DFT results

Q: What does PBEsol give for interstitial O at the Σ5 (310)[001] symmetric tilt grain boundary in fluorite CoSi2 (one solute atom per 0.89 nm²) (remark: not checked against measurements; the fracture surfaces are metastable)?
A: The Rice-Wang change in the work of separation per solute atom (negative if embrittling) (solute left where the cleavage finds it) is -0.77 eV.

Q: What does rev-vdW-DF2 give for S substituting for Co at the coincidence interface of B20 CoSi(001) with two sheets of graphene (one solute atom per 0.77 nm², matched at 4:15 surface cells, rotated by 15°, graphene strained by 0.8% and -3%) (remark: the same calculation in r2SCAN missed its lab check; an idealized interface, with no sites tried inside the graphene; the interface was relaxed in a higher electronic state; a lower, rearranged form isn't counted)?
A: The Rice-Wang change in the work of separation per solute atom (negative if embrittling) (solute on the CoSi fracture surface) is -0.62 eV.

Task: estimate the r2SCAN result for Cu(Cl) Σ11 (113)/[1-10] symmetric tilt grain boundary, fcc Cu host with Cl at the boundary (one solute atom per 0.85 nm²) (remark: only its sign was checked against measurements).
Answer: Rice-Wang change in the work of separation per solute atom (negative if embrittling) (solute at its most stable site on either fracture surface) -3.62 eV and change in the work of separation per area (solute at its most stable site on either fracture surface) -0.68 J/m²

Task: estimate the PBEsol result for Al at the Σ13 (431)[-111] symmetric tilt grain boundary in bcc Mo (one solute atom per 1.01 nm²) (remark: only its sign in r2SCAN was checked against measurements).
Answer: Rice-Wang change in the work of separation per solute atom (negative if embrittling) (solute at its most stable site on either fracture surface) -0.87 eV

Task: estimate the r2SCAN result for Ti replacing Ni at the (101) twin boundary in NiSi with the MnP structure (one solute atom per 1.01 nm²) (remark: not checked against measurements; the fracture surfaces are metastable).
Answer: Rice-Wang change in the work of separation per solute atom (negative if embrittling) (solute at its most stable site on either fracture surface) -1.07 eV, change in the work of separation per area (solute at its most stable site on either fracture surface) -0.17 J/m² and free-surface segregation energy from a substitutional site in bulk NiSi (negative if bound) (solute at its most stable site on either fracture surface) -2.44 eV

Q: What does RPBE give for W at the Σ9 (221)[1-10] symmetric tilt grain boundary in fcc Rh (one solute atom per 0.87 nm²) (remark: only its sign in r2SCAN was checked against measurements)?
A: The Rice-Wang change in the work of separation per solute atom (negative if embrittling) (solute at its most stable site on either fracture surface) is -0.21 eV.

Task: estimate the RPBE result for silicon at the coincidence-lattice interface between Cu(111) and the C-terminated (-1-1-1) face of cubic 3C-SiC (one solute atom per 0.72 nm², matched at 13:9 surface cells, rotated by 13.9°, SiC strained by -1.4% and -1.4%) (remark: the same calculation in r2SCAN missed its lab check; an idealized interface, with no sites tried inside the SiC; includes a transfer of charge that parted faces wouldn't have).
Answer: Rice-Wang change in the work of separation per solute atom (negative if embrittling) (solute on the SiC fracture surface) -0.66 eV

Task: estimate the PBEsol result for Si on the Al site at the (112)[1-10] symmetric tilt grain boundary in θ-CuAl2 (one solute atom per 0.83 nm²) (remark: not checked against measurements; the fracture surfaces are metastable).
Answer: Rice-Wang change in the work of separation per solute atom (negative if embrittling) (solute left where the cleavage finds it) -0.09 eV

Q: What does r2SCAN give for oxygen at the (11-21)[1-100] symmetric tilt grain boundary in hcp ruthenium (one solute atom per 0.84 nm²) (remark: only its sign was checked against measurements; the host has moments that may be an artifact)?
A: The Rice-Wang change in the work of separation per solute atom (negative if embrittling) (solute at its most stable site on either fracture surface) is -3.68 eV and the change in the work of separation per area (solute at its most stable site on either fracture surface) is -0.70 J/m².

Task: estimate the r2SCAN result for Ti at the coincidence interface of Mo(110) with Ti-terminated TiN(111) (one solute atom per 0.98 nm², matched at 14:13 surface cells, rotated by 0.8°, TiN strained by 0.2% and -2.7%) (remark: this method missed its lab check; an idealized interface, with no sites tried inside the TiN).
Answer: Rice-Wang change in the work of separation per solute atom (negative if embrittling) (solute on the Mo fracture surface) -0.27 eV and change in the work of separation per area (solute on the Mo fracture surface) -0.04 J/m²

Task: estimate the r2SCAN result for B substituting for Si at the coincidence interface of C54 TiSi2(001) with Ti-terminated TiN(111) (one solute atom per 1.38 nm², matched at 7:19 surface cells, rotated by 4.2°, TiN strained by -3.1% and -3.6%, with a the shortest axis and c the longest) (remark: this method missed its lab check; an idealized interface, with no sites tried inside the TiN; the host has moments that may be an artifact; the interface was relaxed in a higher electronic state; the conductor would break within itself first).
Answer: Rice-Wang change in the work of separation per solute atom (negative if embrittling) (solute on the TiSi2 fracture surface) -0.77 eV and change in the work of separation per area (solute on the TiSi2 fracture surface) -0.09 J/m²

Q: What does r2SCAN give for Al-site Ru at the [1-10] symmetric tilt Σ3 (111) grain boundary in CsCl-type NiAl (one solute atom per 0.57 nm²) (remark: not checked against measurements)?
A: The Rice-Wang change in the work of separation per solute atom (negative if embrittling) (solute at its most stable site on either fracture surface) is -0.20 eV, the change in the work of separation per area (solute at its most stable site on either fracture surface) is -0.06 J/m² and the free-surface segregation energy from a substitutional site in bulk NiAl (negative if bound) (solute at its most stable site on either fracture surface) is -0.82 eV.

Task: estimate the r2SCAN result for interstitial C at the metastable form of the coincidence interface of C54 TiSi2(001) with N-terminated wurtzite AlN(000-1) (one solute atom per 0.79 nm², matched at 4:9 surface cells, rotated by 0.1°, AlN strained by 2.5% and 1.9%, with a the shortest axis and c the longest) (remark: this method missed its lab check; an idealized interface, with no sites tried inside the AlN; the clean interface may be only metastable; the fracture surfaces are metastable; may not be fully relaxed; the conductor would break within itself first).
Answer: Rice-Wang change in the work of separation per solute atom (negative if embrittling) (solute on the TiSi2 fracture surface) -0.34 eV and change in the work of separation per area (solute on the TiSi2 fracture surface) -0.07 J/m²

Q: What does RPBE give for F at the Ir(111)/α-Al2O3(0001) coincidence interface with Al-terminated α-Al2O3 (one solute atom per 0.77 nm², matched at 3:1 surface cells, rotated by 30°, Al2O3 strained by -1.1% and -1.1%) (remark: the same calculation in r2SCAN missed its lab check; an idealized interface, with no sites tried inside the Al2O3; the cell's two interfaces act on each other across the thin layer)?
A: The Rice-Wang change in the work of separation per solute atom (negative if embrittling) (solute on the Ir fracture surface) is -2.18 eV.

Q: What does RPBE give for interfacial W at coincident Ru(0001)/TaN(0001) (WC type, N-terminated) (one solute atom per 1.01 nm², matched at 16:13 surface cells, rotated by 13.9°, TaN strained by 2.2% and 2.2%) (remark: the same calculation in r2SCAN missed its lab check; an idealized interface, with no sites tried inside the TaN; the fracture surfaces are metastable)?
A: The Rice-Wang change in the work of separation per solute atom (negative if embrittling) (solute on the Ru fracture surface) is 0.22 eV.

Task: estimate the PBEsol result for hydrogen at the Σ5 (210)[001] symmetric tilt grain boundary in fcc iridium (one solute atom per 0.83 nm²) (remark: only its sign in r2SCAN was checked against measurements; the fracture surfaces are metastable).
Answer: Rice-Wang change in the work of separation per solute atom (negative if embrittling) (solute at its most stable site on either fracture surface) -0.82 eV